First-principles data

CoZrSc4 [C2/m] was studied in DFT-r2SCAN, where its size of the Co NMR quadrupolar coupling CQ equals 30.9 MHz and its highest ν_NQR(Co) equals 6.57 MHz. Within DFT-r2SCAN, KSr2AtO6 [R-3] is found to have a size of the Sr NMR quadrupolar coupling CQ of 51.7 MHz, a highest ν_NQR(Sr) of 8.61 MHz, an electric field gradient (EFG) Vzz at astatine nuclei of -2.19 ×10²¹ V/m², an asymmetry parameter of the electric field gradient at At of 0.00, an electric field gradient (EFG) Vzz at oxygen nuclei of 13.7 ×10²¹ V/m² and an asymmetry parameter of the electric field gradient at O of 0.13.